Ge2Ga2S5 [P-3m1] / MS2 / density of states within about 0.2 eV of the Fermi energy 0.074 states/eV per atom
ordered In1.5Al0.5NP [P3m1] / r2SCAN meta-GGA / density of states within about 0.2 eV of the Fermi energy 0.069 states/eV per atom
AuTe2I [Pmma], strained +4.5% in shear between [010] and [100] / DFT (PBE) (remark: doubtful) / density of states within about 0.2 eV of the Fermi energy 0.151 states/eV per atom
AgZn [P4/mmm] / DFT-LDA / density of states within about 0.2 eV of the Fermi energy 0.234 states/eV per atom / Fermi-surface average of v_F 14.70 10⁵ m/s / shear modulus (VRH average) 24.38 GPa / polycrystalline Young's modulus (Hill) 68.92 GPa / c11 134.7 GPa / c12 132.9 GPa
rock-salt YSe [Fm-3m], +2.4% biaxial strain in the (001) plane / DFT-LDA / density of states within about 0.2 eV of the Fermi energy 0.495 states/eV per atom / Fermi-surface average of v_F 8.298 10⁵ m/s / strain energy E_s 18.12 meV/atom / half-trace of the in-plane stress tensor (compression negative) 5.186 GPa
CrCdSTe [P3m1], +1% uniaxial strain along [1-100] / DFT (PBEsol) / density of states within about 0.2 eV of the Fermi energy 0.555 states/eV per atom / Fermi-surface average of v_F 3.469 10⁵ m/s / spin polarisation in the vicinity of the Fermi level 2.68 % / highest spin moment of any atom 3.196 μB / strain energy E_s 0.265 meV/atom / σ_uniaxial (tensile > 0) 0.489 GPa
RbBi2 [Fd-3m] / revTPSS (remark: doubtful: the k-mesh, or the interpolation on it, may be too coarse) / density of states within about 0.2 eV of the Fermi energy 0.656 states/eV per atom
Nb3Mo3AgAl [Pmm2] / rSCAN / density of states within about 0.2 eV of the Fermi energy 1.019 states/eV per atom
ordered Pd2Si0.5Ge0.5 [P-6m2] / DFT (PBE) / density of states within about 0.2 eV of the Fermi energy 0.480 states/eV per atom
Mg2Co3Pt3C2 [P-4m2] / WC / density of states within about 0.2 eV of the Fermi energy 0.677 states/eV per atom / spin polarisation in the vicinity of the Fermi level -25.14 % / highest spin moment of any atom 1.249 μB
B2 nickel monoaluminide [Pm-3m] / DFT (PBEsol) / density of states within about 0.2 eV of the Fermi energy 0.410 states/eV per atom / Fermi-surface average of v_F 7.421 10⁵ m/s
ordered Hf0.5Zr0.25Ti0.25N [P2/m], ε_biax = +1% in the (001) plane / optB88-vdW / density of states within about 0.2 eV of the Fermi energy 0.395 states/eV per atom
LuSi (lutetium monosilicide) [Cmcm] / r2SCAN+D4 / density of states within about 0.2 eV of the Fermi energy 0.418 states/eV per atom / Fermi-surface average of v_F 5.518 10⁵ m/s
Co3Pd [R-3m], -3% biaxial strain in the (0001) plane, other dimensions held / DFT (PBEsol) / density of states within about 0.2 eV of the Fermi energy 1.044 states/eV per atom / Fermi-surface average of v_F 3.230 10⁵ m/s / spin polarisation in the vicinity of the Fermi level -68.34 % / highest spin moment of any atom 1.685 μB / strain energy E_s 40.84 meV/atom / half-trace of the in-plane stress tensor (compression negative) -20.36 GPa
RuCoPdSi6 [P3m1] / r2SCAN meta-GGA / density of states within about 0.2 eV of the Fermi energy 0.314 states/eV per atom
Mo2PtNiSi4 [Pm], on the lattice of Ti2PtNiSi4 / revPBE / density of states within about 0.2 eV of the Fermi energy 0.780 states/eV per atom
HfPtSi2 [Pmc21] / DFT (PBE) / density of states within about 0.2 eV of the Fermi energy 0.489 states/eV per atom
NbMoRuCo [Pmmm], +1% equibiaxial strain in (100), other strain components zero / DFT (PBE) / density of states within about 0.2 eV of the Fermi energy 1.081 states/eV per atom / Fermi-surface average of v_F 4.412 10⁵ m/s
ordered In0.5GaAl0.5Se3 [R3], ε_biax = +0.8% in the (0001) plane / DFT (PBE) (remark: doubtful) / density of states within about 0.2 eV of the Fermi energy 0.014 states/eV per atom
delta′-dititanium nitride [I41/amd] / r2SCAN meta-GGA / density of states within about 0.2 eV of the Fermi energy 0.416 states/eV per atom
Co3NiSi4 [R3] / DFT-LDA / density of states within about 0.2 eV of the Fermi energy 0.382 states/eV per atom
LiHfZr2 [Pmm2], [001] axis strained uniaxially by +1.5% / DFT (PBEsol) / density of states within about 0.2 eV of the Fermi energy 1.224 states/eV per atom / Fermi-surface average of v_F 2.484 10⁵ m/s / strain energy E_s 0.573 meV/atom / σ_uniaxial (tensile > 0) 0.747 GPa
Zr4MoN5 [R-3m], keeping the Ti4MoN5 lattice / DFT (PBEsol) / density of states within about 0.2 eV of the Fermi energy 0.303 states/eV per atom
Ba2RuNbO6 [P4/mmm], +3% biaxial strain in the (001) plane, other dimensions held / DFT (PBE) / density of states within about 0.2 eV of the Fermi energy 0.280 states/eV per atom / spin polarisation in the vicinity of the Fermi level -44.68 % / highest spin moment of any atom 1.075 μB / strain energy E_s 26.35 meV/atom / half-trace of the in-plane stress tensor (compression negative) 9.810 GPa
TiHfCN [R3m] / DFT-LDA / density of states within about 0.2 eV of the Fermi energy 0.314 states/eV per atom / Fermi-surface average of v_F 6.419 10⁵ m/s
LiPdAl2 [Fm-3m] / revPBE / density of states within about 0.2 eV of the Fermi energy 0.226 states/eV per atom / Fermi-surface average of v_F 10.83 10⁵ m/s
VW3 [Cmmm], ε_biax = +0.8% in the (010) plane / r2SCAN meta-GGA / density of states within about 0.2 eV of the Fermi energy 0.475 states/eV per atom / Fermi-surface average of v_F 5.892 10⁵ m/s / strain energy E_s 2.690 meV/atom / half-trace of the in-plane stress tensor (compression negative) 3.429 GPa
body-centered cubic titanium / r2SCAN meta-GGA / density of states within about 0.2 eV of the Fermi energy 1.237 states/eV per atom / Fermi-surface average of v_F 3.431 10⁵ m/s / spin polarisation in the vicinity of the Fermi level 9.93 % / shear modulus (VRH average) 12.86 GPa / polycrystalline Young's modulus (Hill) 37.02 GPa / c11 140.3 GPa; vs expt.: shear modulus 15.3 GPa (β (bcc), 1273 K, average computed from measured single-crystal constants); Ti (P63/mmc): Young's modulus 110 GPa (approximate)
Ti2Ga [P63/mmc], at 5 GPa / DFT (PBEsol) / density of states within about 0.2 eV of the Fermi energy 1.107 states/eV per atom
K2AgTiF6 [Fm-3m] / DFT (PBEsol) (remark: doubtful: the average over energy may be far from the value at the Fermi level itself, and can even change the other way) / density of states within about 0.2 eV of the Fermi energy 1.012 states/eV per atom
cubic SrNbO3 / DFT (PBE) / density of states within about 0.2 eV of the Fermi energy 0.249 states/eV per atom
RuAs [Pnma], -2% uniaxial strain along [001] / DFT (PBEsol) / density of states within about 0.2 eV of the Fermi energy 0.722 states/eV per atom / strain energy E_s 2.453 meV/atom / σ_uniaxial (tensile > 0) -2.580 GPa